Simulation summary

Crystal	System	Method	Remark	Isotropic ¹⁷O hyperfine coupling a [MHz]	Axial ¹⁷O hyperfine coupling b (A∥ = a + 2b) [MHz]	Quadrupole coupling eQVzz/h of ¹⁷O [MHz]	Net spin on the atom (in its Voronoi cell) [electrons]
ferroelectric orthorhombic HfO2	O vacancy complexed with a C dopant on an O site, charge +3, spin 1/2, on the O site with 3 Hf at a mean 2.10 Å and the O site with 4 Hf at a mean 2.18 Å, about C1 symmetry, nucleus: O with 3 Hf at 2.03 to 2.14 Å, 2.66 Å from the atom with the most spin	PBEsol on HSE06 geometries	the electron may be partly the host's own	-12.8	-5.56	1.71	0.042